Simulation summary

[r²SCAN-D4//ωB97X-D3(BJ)] polar dissociation of an isolated CF2Br2 molecule to CFBr2⁺ and F⁻ by electron impact (remark: not checked against measurements): thermochemical threshold energy at 0 K = 9.45 eV